DFT results

Stillinger-Weber (force field) predicts that wurtzite ZnSe in P63mc (-3% uniaxial strain along [11-20]) has an elastic strain energy of 4.715 meV/atom and a uniaxial stress (tension positive) of -2.298 GPa.
SevenNet-l3i5 (machine-learned potential) gives HfPdCu in I4mm, no. 107 (-1.5% biaxial strain in the (110) plane) an elastic strain energy of 6.816 meV/atom and an average of the two in-plane principal stresses (tension taken as positive) of -4.779 GPa.
rigid-ion Morse (force field) gives Ca2Ti2SnO8 in C2/m, no. 12 (+3% uniaxial strain along [001]) an elastic strain energy of 7.607 meV/atom and a uniaxial stress (tension positive) of 6.188 GPa.
MACE-MPA-0 (machine-learned potential) gives Ti2Cr in I4/mmm (+1.5% biaxial strain in the (001) plane) an elastic strain energy of 3.934 meV/atom and an average of the two in-plane principal stresses (tension taken as positive) of 2.757 GPa.
GGA-PBEsol gives SnPtO4 in Cmmm, no. 65 (+1.5% biaxial strain in the (100) plane, other dimensions held) an elastic strain energy of 8.849 meV/atom and an average of the two in-plane principal stresses (tension taken as positive) of 7.977 GPa.
CHGNet 0.3.0 (machine-learned potential) gives Pt3Si in C2/m (+0.75% biaxial strain in the (001) plane) an elastic strain energy of 0.091 meV/atom and an average of the two in-plane principal stresses (tension taken as positive) of 0.337 GPa.
SevenNet-0+D3(BJ) (machine-learned potential) predicts that Zn3STe2 in P3m1 (+0.5% uniaxial strain along [1-100]) has an elastic strain energy of 0.068 meV/atom and a uniaxial stress (tension positive) of 0.174 GPa.
MACE-MPA-0 (machine-learned potential) predicts that La2YBiO4Te2 in Amm2, no. 38 (-3% uniaxial strain along [010]) has an elastic strain energy of 7.593 meV/atom and a uniaxial stress (tension positive) of -3.826 GPa.
CHGNet 0.3.0 (machine-learned potential) predicts that GeSi5 in P-3m1, no. 164 (+2% uniaxial strain along [0001]) has an elastic strain energy of 2.074 meV/atom and a uniaxial stress (tension positive) of 1.357 GPa.
r²SCAN predicts that Nb3TaVN5 in Cm (+2% biaxial strain in the (001) plane, other dimensions held) has an elastic strain energy of 19.53 meV/atom and an average of the two in-plane principal stresses (tension taken as positive) of 14.68 GPa.
rVV10 predicts that tetradymite-type Bi2Te2Se in R-3m, no. 166 (+4.5% uniaxial strain along [11-20], other dimensions held) has an elastic strain energy of 14.16 meV/atom and a uniaxial stress (tension positive) of 2.824 GPa.
r²SCAN gives Li6PO5I in F-43m (+3% biaxial strain in the (001) plane, other dimensions held) an elastic strain energy of 7.675 meV/atom and an average of the two in-plane principal stresses (tension taken as positive) of 3.963 GPa.